[r2SCAN+rVV10] NaAgMgI4 [Imma]: nearest-neighbour bond length d(Ag–I) = 2.80 Å, nearest-neighbour bond length d(Mg–I) = 2.87 Å, nearest-neighbour bond length d(Na–I) = 3.07 Å
[r2SCAN meta-GGA] La3Pd2Si2N3 [I4/mmm]: density of states at the Fermi level = 0.39 per eV per atom
[r2SCAN meta-GGA] Gd3AlVS7 [P6_3]: shear modulus of elasticity = 38.8 GPa, Young's modulus = 97.2 GPa, Poisson ratio = 0.25, theoretical density = 5.11 g/cm3, B = 65.2 GPa, A_U = 0.14
[r2SCAN meta-GGA] CoNi9Pt2 [P4/mmm]: maximum ρλ over the transport axes = 7.08 ×10⁻¹⁶ Ω m², spin polarization of the current = 40 %
[r2SCAN meta-GGA] BaCaPd2Al4 [Amm2]: elastic constant C44 = 23.3 GPa, elastic constant C55 = 24.8 GPa, elastic constant C66 = 56.3 GPa
[r2SCAN meta-GGA] Nd3MnAlS7 [P63]: elastic constant C11 = 112 GPa, elastic constant C12 = 36.1 GPa, elastic constant C13 = 49.2 GPa, elastic constant C33 = 72.2 GPa, elastic constant C44 = 40.0 GPa
[r2SCAN+rVV10] Cs5Br4F [I4]: volume per atom = 43 Å³/atom
[r2SCAN+rVV10] TlBaUSe4 [I4mm]: magnitude of the U spin magnetic moment with spin-orbit coupling = 1.16 μ_B
[r2SCAN+U] spinel CoRh2O4: elastic constant C11 = 272 GPa, elastic constant C12 = 166 GPa, elastic constant C44 = 67.8 GPa
[r2SCAN meta-GGA] Ta5Cr4Rh [P4/mmm]: L* value = 79, CIELAB red-green coordinate a* = -1, b* = 1, chroma in the CIE L*a*b* colour space = 1
[r2SCAN+U] KVO(PO4) [P2_12_12_1]: VB effective density of states at 300 K = 1.1e+21 cm⁻³, energy separation to the next valence band of the same spin = 0.00 eV, magnitude of the VBM offset between spin channels = 1.86 eV
[r2SCAN meta-GGA] Ca3Rh4In4 [I-43m]: imaginary dielectric function ε_2 (interband only) at 3 eV = 8.2, imaginary dielectric function ε_2 (interband only) at 5 eV = 4.6
[r2SCAN+rVV10] Cs2Rb2BeSb2 [R-3m]: energy separation between the two highest valence bands = 0.12 eV
[r2SCAN+rVV10] C8H12O3 [P-1]: energy separation between the two highest valence bands = 0.06 eV
[r2SCAN+rVV10] C32H16GeI2N8 [P-1]: Ge 4s electron count per atom (filled states) = 0.9, DOS-weighted average of E − E_VBM over occupied Ge 4s states = -10.59 eV, Ge 4p electron count per atom (filled states) = 1.7, DOS-weighted average of E − E_VBM over occupied Ge 4p states = -6.46 eV, C 2p electron count per atom (filled states) = 2.7, DOS-weighted average of E − E_VBM over occupied C 2p states = -5.53 eV
[r2SCAN meta-GGA] SrMnPoO6 [P312]: average Bader volume of Sr = 17.8 Å^3, average Bader volume of Mn = 6.7 Å^3, average Bader volume of Po = 12.1 Å^3, average Bader volume of O = 15.2 Å^3
[r2SCAN meta-GGA] Gd3Ni6Si2 [Im-3m]: avg. Bader charge (Gd) = 1.30 e, avg. Bader charge (Ni) = -0.49 e, avg. Bader charge (Si) = -0.45 e
[r2SCAN meta-GGA] MgNiAu2 [P4/mmm]: density of states at the Fermi level = 0.24 per eV per atom
[r2SCAN+rVV10] Ba8RhPt3 [R-3m]: imaginary dielectric function ε_2 (interband only) at 3 eV = 5.4, imaginary dielectric function ε_2 (interband only) at 5 eV = 3.9
[r2SCAN+rVV10] Cs2MnNp2Se6 [C2/m]: average electron effective mass = 31.00 mₑ
[r2SCAN meta-GGA] Ba2Rh2Ir3B4 [Fmmm]: unscreened plasma energy of the conduction electrons = 3.18 eV, minimum Drude plasma frequency over polarization directions = 2.73 eV, lowest volume plasmon energy E_p = 12.79 eV, fraction of incident sunlight absorbed by an opaque specimen = 51 %, daylight transmission at 10 nm thickness = 30 %, width of the hyperbolic frequency range = 0.00 eV
[r2SCAN+U+rVV10] K2FeCl4 [P2_1]: heat of formation = -1.8 eV per atom
[r2SCAN meta-GGA] Mg6CrVO8 [P4/mmm]: Curie point temperature = 433 K, mean-field transition temperature T_MF = 963 K, T_CW = -82 K, energy width of the spin-wave spectrum = 262 meV
[r2SCAN meta-GGA] MgFeRh4Al2 [P4/mmm]: reflectance (λ = 450 nm) = 54 %, reflectance (λ = 550 nm) = 54 %, reflectance (λ = 633 nm) = 54 %, reflectance (λ = 650 nm) = 53 %
[r2SCAN meta-GGA] Pd5GaSi [P4/mmm]: nearest-neighbour bond length d(Pd–Si) = 2.43 Å, nearest-neighbour bond length d(Pd–Ga) = 2.76 Å, Pd–Pd nearest-neighbor distance = 2.76 Å
[r2SCAN+rVV10] ScTe5 [Cm]: imaginary dielectric function ε_2 (interband only) at 3 eV = 16, imaginary dielectric function ε_2 (interband only) at 5 eV = 5.9
[r2SCAN meta-GGA] Cu2GeTeSe2 [Imm2]: shear modulus of elasticity = 28.9 GPa, Young's modulus = 75.3 GPa, Poisson ratio = 0.30, theoretical density = 5.79 g/cm3, B = 63.1 GPa, A_U = 0.76
[r2SCAN meta-GGA] Nb2V4Co3C3 [C2/c]: intraband plasma frequency = 2.32 eV, RMS Fermi velocity = 2.03 ×10⁵ m/s, product of resistivity and mean free path = 20.1 ×10⁻¹⁶ Ω m², lowest Drude plasma frequency = 2.00 eV, maximum plasma energy ħω_p = 2.62 eV, ρλ along the most favorable axis = 16.5 ×10⁻¹⁶ Ω m²
[r2SCAN meta-GGA] Na5P3O10 [C2/c]: avg. Bader charge (Na) = 0.90 e, avg. Bader charge (P) = 3.84 e, avg. Bader charge (O) = -1.60 e
[r2SCAN meta-GGA] Li4Ge9O20 [C2]: electron DOS effective mass = 0.40 mₑ, effective DOS N_c (T = 300 K) = 6.3e+18 cm⁻³, energy separation to the next conduction band = 2.32 eV, effective mass of a hole (m*_h) = 8.2 mₑ, hole DOS mass m_dh = 8.8 mₑ, VB effective density of states at 300 K = 6.6e+20 cm⁻³
[r2SCAN+rVV10] Rb3La3HfTe8 [R-3m]: heat of formation = -1.5 eV per atom
[r2SCAN meta-GGA] Sc2Pt2Si3 [Cmcm]: calculated fundamental gap including spin–orbit effects = 0.00 eV